DFT results

Crystal, Symmetry, Method, Result, experiment
GeTe2, P42/mnm, DFT-PBE, V/N 31.5 Å³ per atom, -
aluminium nitride, P6_3/mmc, B3LYP, calculated electronic band gap 6.66 eV, "AlN (wurtzite, P63mc): band gap = 6.0 eV (300 K)"